First-principles data

1. Ge4C, (11-20)-oriented slab, thickness ≈ 7 Å, indexed as {110} in the underlying cubic cell, Si substituted for the outermost Ge: DFT (PBEsol) density of electronic states g(E) within roughly 0.2 eV on either side of the Fermi level 0.350 states/eV per atom
2. (11-20)-oriented Nb2Ti2C3N surface [R-3m, No. 166], film 6.2 angstroms in thickness: SevenNet-0 (machine-learned potential) γ_surf 2.68 J/m²
3. Au2LaCa2, (101)-oriented slab, slab thickness of about 8 Å, indexed in the ordered cell, Ca atoms nearest the surface replaced with Ba: HSE12s calculated energy gap 0.00 eV
4. Ti2NAs [P6_3/mmc, No. 194], substitutional Bi on the Ti site, 1 out of 16: PET-OMAD-S (machine-learned potential) energy of substitution 6.67 eV
5. VZrHfTe6 [Cm, No. 8]: rVV10 volume per atom 29.9 Å^3/atom
6. MnFeAu4Pd3 [Cm]: AM05 net magnetization 0.87 μB per atom
7. Ag2Au3 [P4/m, No. 83]: r²SCAN+D3(BJ)+SOC density of electronic states g(E) within roughly 0.2 eV on either side of the Fermi level 0.249 states/eV per atom
8. (110)-oriented Si2CGe surface [Fmm2, No. 42], film 4.9 angstroms in thickness: DFT (PBEsol) E_vac − E_CBM 4.61 eV
9. AlSc4Y3N8 [P2, No. 3], neutral N vacancy defect (next to 1 Al, 2 Sc and 3 Y), 32-atom supercell, referenced to the pure elements: PET-OMat-S+D3(BJ) (machine-learned potential) formation enthalpy 3.61 eV
10. GaCoMo [F-43m, No. 216], substitutional W on the Mo site, 1 out of 8: HSE06 hybrid DFT calculated largest energy gap near the Fermi level 0.329 eV, calculated energy gap between occupied and unoccupied states 0.329 eV
11. Rh9MoTi2 [P4/mmm, No. 123], neutral Ti vacancy defect, 48-atom simulation cell: DFT (PBEsol) density of electronic states g(E) within roughly 0.4 eV on either side of the Fermi level 0.831 states/eV per atom
12. (010)-oriented Zn2SrCs2S4 surface [C2/m, No. 12], film 4.1 angstroms in thickness: r2SCAN meta-GGA E_vac − E_CBM 1.61 eV
13. VBa3O5 [I4/mcm, No. 140]: HSE12 calculated energy gap between occupied and unoccupied states 3.064 eV, largest local spin magnetic moment μ_spin 0.921 μ_B
14. AlPd3Pt4 [C2/m, No. 12], substitutional Ga on the Al site, 1 out of 4: DFT (PBEsol) density of electronic states g(E) within roughly 0.4 eV on either side of the Fermi level 0.952 states/eV per atom
15. K2PuCl6 [C2/m], (110) surface, 5.9 Å film: BEEF-vdW (remark: doubtful: it includes the strain energy of another functional's geometry) γ_surf 0.11 J/m²
16. (100)-oriented AgAuHf surface [P4/nmm, No. 129], film 10.3 angstroms in thickness: HSE06 hybrid DFT workfunction 3.71 eV
17. rutile-type ZrO2, neutral interstitial H, 24-atom simulation cell: DFT-LDA (remark: doubtful) net μ_spin per cell 0.004 μ_B, largest local spin magnetic moment μ_spin 0.001 μ_B
18. Hg2AgYb3Ge3 [Amm2, No. 38]: r2SCAN meta-GGA ρ 10.61 g cm⁻³, ⟨dNN⟩ 2.820 Å, a-axis lattice constant 4.291 Å, unit-cell parameter b 12.62 Å, c 7.197 Å, average distance from Ag to its 12 nearest neighbors 3.111 Å
19. (0001)-oriented MoV4 surface [R-3m, No. 166], film 13.0 angstroms in thickness: r²SCAN+SOC workfunction 3.80 eV
20. TiCoSi4 [R-3m]: SCAN+rVV10 (remark: doubtful: it includes the strain energy of another functional's geometry) enthalpy of formation -0.39 eV atom⁻¹
21. Pt2Si [P31m, No. 157]: DFT (PBEsol) a-axis lattice constant 6.479 Å, c 3.558 Å
22. NbTlBa2O6 [R-3, No. 148], neutral antisite Tl on the Ba sublattice, 30-atom supercell, referenced to the pure elements: SOGGA11 (remark: doubtful: it includes the strain energy of another functional's geometry) formation enthalpy 5.45 eV
23. AgPd5 [C2/m, No. 12]: DFT (PBEsol) incompressibility 188 GPa
24. In2GeO [Fdd2, No. 43]: DFT (PBEsol) volume per atom 21.6 Å^3/atom